| compound | space group | method | result |
|---|---|---|---|
| Cu5Si | Amm2 | DFT-r2SCAN | unscreened plasma energy of free electrons 6.61 eV; least unscreened plasma energy over polarisations 6.27 eV; lowest plasmon 15.90 eV; plasmonic quality −ε1/ε2 at 633 nm 0.78; sunlight absorbed by an opaque piece 27 %; daylight through a 10 nm film 25 % |
| LiFe2I2Br6 | P-1 | r2SCAN+U+rVV10 | electron density of states mass 4.4 m_e; effective density of conduction states at 300 K 2.3e+20 per cm³; distance to the next conduction band of its spin 0.93 eV; hole mass 4.0 m_e; hole density of states mass 4.6 m_e; effective density of valence states at 300 K 2.4e+20 per cm³ |
| Nb3BrCl7 | Cm | r2SCAN+rVV10 | gap slope with pressure -19.4 meV/GPa; calculated gap slope with log volume 0.46 eV; calculated least direct gap slope with log volume 0.04 eV; log moment slope with log volume 0.07; hydrostatic bulk modulus 23.6 GPa |
| RbV2TeO8 | P-3 | DFT-r2SCAN | nearest neighbours (V–O) 1.61 Å; nearest neighbours (Te–O) 1.99 Å; nearest neighbours (Rb–O) 3.14 Å |
| CaBe2Ge2-type ThNi2P2 | - | DFT-r2SCAN | energy of formation -1.1 eV/atom |
| Fe4OF7 | P21 | r2SCAN+U | nearest neighbours (Fe–O) 1.81 Å; nearest neighbours (Fe–F) 1.96 Å |
| Ce2NiGa12 | P4/nbm | DFT-r2SCAN | electrons per atom (filled shells, Ga 4s) 1.0; band centre from the Fermi level (filled shells, Ga 4s) -6.66 eV; electrons per atom (filled shells, Ga 4p) 2.0; band centre from the Fermi level (filled shells, Ga 4p) -3.72 eV |
| Ho5Rh3 | P6_3/mcm | DFT-r2SCAN | states at the Fermi level 0.67 per eV per atom |
| Ta4Nb4Ru | I4/mmm | DFT-r2SCAN | mean interband ε2 from 800 to 2500 nm 42 |
| HfZrBi | P4/nmm | DFT-r2SCAN | absorption of a small sphere in water (400 to 700 nm) 15 μm²/μm³; absorption of a small sphere in water (700 to 1350 nm) 6.2 μm²/μm³ |
| NaBiMgSe3 | P2_1/m | r2SCAN+rVV10 | nearest neighbours (Mg–Se) 2.70 Å; nearest neighbours (Bi–Se) 2.89 Å; nearest neighbours (Na–Se) 2.93 Å |
| ScZr2Sn | P4/mmm | DFT-r2SCAN | states at the Fermi level per eV per atom of its element (Sc 3d) 1.09; states at the Fermi level per eV per atom of its element (Zr 4d) 1.37; states at the Fermi level per eV per atom of its element (Sn 5s) 0.015; states at the Fermi level per eV per atom of its element (Sn 5p) 0.30 |
| CaLa2CoO6 | P-1 | r2SCAN+U | shear modulus 51.6 GPa; Young's modulus 138 GPa; Poisson ratio 0.34; density 6.13 g/cm³; hydrostatic bulk modulus 140 GPa; universal anisotropy index 1.6 |
| KCr3F9 | Amm2 | r2SCAN+U | states at the Fermi level 0.10 per eV per atom |
| ZnW2O6 | Cc | r2SCAN+U shifted to the HSE06 gap | refractive index at 589 nm (nearly perpendicular to the ab plane) 2.16; refractive index at 589 nm (at 8° from a) 2.52; refractive index at 589 nm (along b) 2.92 |
| Ga2S3 | P6_122 | r2SCAN shifted to the HSE06 gap | onset of direct absorption at 1 per μm 3.55 eV; calculated onset above band gap 0.51 eV; onset of direct absorption at 10 per μm 4.18 eV; direct absorption at 589 nm 0.00 per μm; efficiency of an ideal solar cell 0.5 μm thick by direct absorption 1.9 % |
| Ag4SbS5 | I4/m | DFT-r2SCAN | electrons per atom (filled shells, Ag 4d) 9.7; band centre from the Fermi level (filled shells, Ag 4d) -3.81 eV; electrons per atom (filled shells, Sb 5s) 1.7; band centre from the Fermi level (filled shells, Sb 5s) -9.63 eV; electrons per atom (filled shells, Sb 5p) 2.4; electrons per atom (filled shells, S 3p) 4.7 |
| LaPd2Ag | Pmmn | DFT-r2SCAN | interband ε2 (3 eV) 13; interband ε2 (5 eV) 7.4 |
| NbFePd6 | P4/mmm | DFT-r2SCAN | volume 15 Å³/atom |
| HgSnS | P3m1 | r2SCAN+rVV10 | gap slope with pressure -542 meV/GPa; calculated gap slope with log volume 10.1 eV; calculated least direct gap slope with log volume 5.30 eV; hydrostatic bulk modulus 18.6 GPa |
| CaYNiO4 | I4mm | r2SCAN+U | site moments (Ni) 1.10 μB |
| Sc5MgPt6 | Immm | DFT-r2SCAN | permittivity at 633 nm (ε1) -8.1; permittivity at 633 nm (ε2) 6.4 |
| La4InGe2 | I-42d | DFT-r2SCAN | colour CIELAB (L*) 75; colour CIELAB (a*) 0.00; colour CIELAB (b*) 4; colour CIELAB (C*) 4 |
| SrPtCl6 | R-3m | DFT-HSE06 | calculated least direct gap 2.80 eV; calculated band gap with spin-orbit coupling 2.84 eV; calculated least direct gap with spin-orbit coupling 2.84 eV |
| Ti3Pd3GeSi2 | P-62m | DFT-r2SCAN | mean Bader charge (Ti) 1.46 e; mean Bader charge (Pd) -1.00 e; mean Bader charge (Ge) -0.30 e; mean Bader charge (Si) -0.53 e |
| Ca2NiPd2 | Immm | DFT-r2SCAN | interband ε2 (3 eV) 8.8; interband ε2 (5 eV) 5.1 |
| ordered Sr0.5Ca0.5Pt | P-6m2 | DFT-r2SCAN | interband ε2 (3 eV) 7.8; interband ε2 (5 eV) 8.7 |
| CuAlCr4Se8 | F-43m | DFT-r2SCAN | Curie temperature 39 K; mean field temperature 204 K; Curie Weiss temperature 204 K; magnon bandwidth 59 meV |
| Ra2PoSe2 | I4/mmm | r2SCAN+rVV10 | electron density of states mass 0.64 m_e; effective density of conduction states at 300 K 1.3e+19 per cm³; distance to the next conduction band 0.28 eV; hole mass 0.64 m_e; hole density of states mass 2.7 m_e; effective density of valence states at 300 K 1.1e+20 per cm³ |
| LaInGe | Cmcm | DFT-r2SCAN | interband ε2 (3 eV) 17; interband ε2 (5 eV) 8.0 |
| Mn(AsF6)2 | P-1 | DFT-HSE06 | sizes of the largest moments within atomic spheres (Mn) 4.30 μB |
| Gd2YMg3AgAu2 | Amm2 | DFT-r2SCAN | field gradient Vzz (Ag) 2.57 ×10²¹ V/m²; field gradient's asymmetry (Ag) 0.95 |